| compound | space group | system | functional | remark | result |
|---|---|---|---|---|---|
| orthorhombic SrZrO₃ | Pnma | - | r²SCAN+D3(BJ) | - | calculated energy gap 4.31 eV |
| intermetallic VNi₅ | Cmmm | - | HSE06 hybrid DFT | - | volume per atom 10.7 Å³ per atom |
| RhPdCuAl | F-43m | +3% biaxial strain in the (111) plane, other dimensions held | r²SCAN+D3(BJ) | - | calculated energy gap 0.00 eV |
| intermetallic Ti₂NbPd | Cmmm | - | OFR2 | - | calculated energy gap 0.00 eV |
| ZrMoSi₂ (zirconium molybdenum silicide) | Pmc2₁ | - | DFT-LDA | - | electronic DOS in a window of about ±0.4 eV centered on the Fermi energy 0.704 states/eV per atom |
| Ba₂Mg₃Si (barium magnesium silicide) | R3̄m | - | HSE06 hybrid DFT | - | formation energy -0.12 eV atom⁻¹ |
| ordered AuSI₀.₇₅Br₀.₂₅ | P1 | - | rVV10 | doubtful: it relaxed to a cell whose proportions differ from the given one's by over 8% | B_0 26 GPa |
| rhombohedral GdOF | - | - | DFT-LDA | - | highest spin magnetic moment among all atomic sites 6.888 μB |